Computed values

Task: estimate the HSE06 on r²SCAN geometries result for the 12 Ga atoms in amorphous In-Ga-Zn oxide (In:Ga:Zn = 1:1:4) (defect-free, quenched sample 5) (remark: such values missed their lab check; a learned potential made the glass).
Answer: avg. ⁷¹Ga QCC magnitude (C_Q, all sites) 12.5 MHz

Task: estimate the DFT-r2SCAN result for the 24 Ga atoms in a-In-Ga-O (cation ratio In:Ga = 2:1) (no defects, quench #3) (remark: such values missed their lab check; a learned potential made the glass).
Answer: avg. ⁷¹Ga QCC magnitude (C_Q, all sites) 18.8 MHz, mean absolute ⁷¹Ga quadrupolar coupling constant C_Q over the 12 sites coordinated by 4 O atoms 18.3 MHz and mean absolute ⁷¹Ga quadrupolar coupling constant C_Q over the 10 sites coordinated by 5 O atoms 20.9 MHz

Task: estimate the HSE06 on r²SCAN geometries result for the 60 Ga atoms in a-In-Ga-O (cation ratio In:Ga = 1:5) (no defects, quench #5) (remark: such values missed their lab check; a learned potential made the glass).
Answer: avg. ⁷¹Ga QCC magnitude (C_Q, all sites) 18.1 MHz, mean absolute ⁷¹Ga quadrupolar coupling constant C_Q over the 34 sites coordinated by 4 O atoms 17.8 MHz and mean absolute ⁷¹Ga quadrupolar coupling constant C_Q over the 25 sites coordinated by 5 O atoms 17.7 MHz

Q: What does HSE06 on r²SCAN geometries give for the 8 Ga atoms in amorphous phase of In-Ga-Zn-O with 5:1:3 cation stoichiometry (no defects, quench #5) (remark: such values missed their lab check; a learned potential made the glass)?
A: The avg. ⁷¹Ga QCC magnitude (C_Q, all sites) is 11.7 MHz and the mean absolute ⁷¹Ga quadrupolar coupling constant C_Q over the 7 sites coordinated by 4 O atoms is 11.8 MHz.